First-principles data

r2SCAN gives the Li self-interstitial in Li2InGaS4 (space group P21, no. 4) a Li–host binding energy for a single guest atom of -0.06 eV, a voltage on addition of one Li atom of -0.06 V, an excess volume of the cell with one added Li atom over the pristine cell of 11.9 Å³, a net cell magnetic moment change ΔM for one added Li atom of 1 μB and an onset potential for lithium insertion of -0.06 V.